An O atom (bonded to 3 In and 1 Ga at 1.88 to 2.33 Å) in a-InGaZnO (In:Ga:Zn = 3:1:1) (quenched sample no. 1, free of defects) was studied in LAK on r²SCAN geometries (remark: such values missed their lab check; a learned potential made the glass), where its nuclear quadrupole coupling constant C_Q of ¹⁷O equals 3.18 MHz.
A substitutional S dopant in diamond-cubic Ge (μi = μi(pure element) for every species) was studied in r²SCAN with HSE06 band edges (remark: an unsure finite-size correction; not checked against measurements), where its midgap formation energy equals 1.47 eV and its preferred defect charge q with the electron chemical potential at mid-gap equals 1 e.
the K–Sc pair (neutral atoms, isolated) (lowest-energy state found, zero impact parameter, as a function of c.m. collision energy) was studied in scalar-relativistic PBE0 (remark: not checked against measurements), where its apsis of the collision at 1 eV equals 2.322 Å, its apsis of the collision at 3 eV equals 1.971 Å, its apsis of the collision at 10 eV equals 1.618 Å, its apsis of the collision at 30 eV equals 1.305 Å, its apsis of the collision at 100 eV equals 0.966 Å and its apsis of the collision at 300 eV equals 0.721 Å.
Within rev-vdW-DF2, c-C(CH2CH3)(SiCl3)CHCHCHCH on NiSi(111) with mixed Ni/Si termination (remark: this method missed its lab check) is found to have a surface binding energy of the adsorbate, Eb (negative if bound) of -1.78 eV and a formation energy w.r.t. CH4(g) + SiH4(g) + HCl(g) + H2(g) of 2.87 eV.